Simulation summary

ZnSe2O5 (No. 60), N dopant on an O site, Wyck. 4c, x/a = 0, y/b = 0.43, z/c = 0.25 by r2SCAN with HSE06 band edges → N_unpaired (q = +3) 0.00, N_unpaired (q = +1) 0.00, N_unpaired (q = 0) 1, N_unpaired (q = -1) 0.00
Mg2HgZnS4 (I-42m), Li on Hg's site by r2SCAN with HSE06 band edges (remark: further charges may be stable) → N_unpaired (q = 0) 1, N_unpaired (q = -1) 0.00
Ba3Bi2(PO4)4 (No. 15), F dopant on an O site, 8f lattice site located at 0.07, 0.09, 0.05 by r2SCAN with HSE06 band edges → N_unpaired (q = +1) 0.00, N_unpaired (q = 0) 1, N_unpaired (q = -1) 0.00
BaSi6ON8 (No. 44), C dopant on an O site by r2SCAN with HSE06 band edges → N_unpaired (q = +2) 0.00, N_unpaired (q = +1) 1, N_unpaired (q = 0) 0.00, N_unpaired (q = -1) 1, N_unpaired (q = -2) 0.00
w-AlN, Ni dopant on an Al site by r2SCAN with HSE06 band edges → N_unpaired (q = +2) 1, N_unpaired (q = +1) 2, N_unpaired (q = 0) 3, N_unpaired (q = -1) 2, N_unpaired (q = -2) 1
α-Si3N4, interstitial B atom by r2SCAN with HSE06 band edges (remark: further charges may be stable) → N_unpaired (q = +3) 0.00, N_unpaired (q = +2) 1, N_unpaired (q = +1) 0.00, N_unpaired (q = 0) 1, N_unpaired (q = -1) 0.00, N_unpaired (q = -2) 1
ordered Ba0.5Sr0.5AgTeF (No. 99), La dopant on a Ba site by r2SCAN with HSE06 band edges (remark: further charges may be stable) → N_unpaired (q = +1) 0.00, N_unpaired (q = 0) 1
inverse spinel Zn2SnO4 (Imma), Zn on Sn's site by r2SCAN with HSE06 band edges (remark: further charges may be stable) → N_unpaired (q = +1) 1, N_unpaired (q = -1) 1, N_unpaired (q = -2) 0.00
sulvanite-type Cu3VSe4, vanadium vacancy by r2SCAN with HSE06 band edges (remark: further charges may be stable) → N_unpaired (q = +1) 0.00, N_unpaired (q = 0) 1, N_unpaired (q = -1) 2, N_unpaired (q = -2) 3
FeSbSe (No. 14), I dopant on a Se site by r2SCAN with HSE06 band edges → N_unpaired (q = +1) 0.00, N_unpaired (q = 0) 1
o'-P2O5 (Pnma), C on O's site, site 8d at 0.13 0.0 0.29 by r2SCAN+rVV10 with HSE06 band edges → N_unpaired (q = +2) 0.00, N_unpaired (q = +1) 1, N_unpaired (q = 0) 0.00, N_unpaired (q = -1) 1, N_unpaired (q = -2) 0.00
MgS (No. 160), Fe dopant on a Mg site, Wyckoff position 3a (0, 0, 0) by r2SCAN with HSE06 band edges → N_unpaired (q = +1) 5, N_unpaired (q = 0) 4, N_unpaired (q = -1) 3
ZnO (No. 186), C dopant on an O site, Wyck. 2b, frac. coords. 1/3 2/3 0.96 by r2SCAN with HSE06 band edges → N_unpaired (q = +4) 0.00, N_unpaired (q = +3) 1, N_unpaired (q = +2) 0.00, N_unpaired (q = +1) 3, N_unpaired (q = 0) 2, N_unpaired (q = -1) 1
Hf3ZrO8 (P1), interstitial Hf by r2SCAN with HSE06 band edges (remark: further charges may be stable) → N_unpaired (q = +4) 0.00, N_unpaired (q = +3) 1, N_unpaired (q = 0) 0.00
Ba2ZnSi2O7 (C2/c), Zn on Ba's site by r2SCAN with HSE06 band edges → N_unpaired (q = +1) 1, N_unpaired (q = 0) 0.00, N_unpaired (q = -1) 1, N_unpaired (q = -2) 0.00
BaLa2O4 (No. 227), vanadium dopant on a La site by r2SCAN with HSE06 band edges (remark: further charges may be stable) → N_unpaired (q = +2) 0.00, N_unpaired (q = +1) 1, N_unpaired (q = 0) 2, N_unpaired (q = -1) 3, N_unpaired (q = -3) 3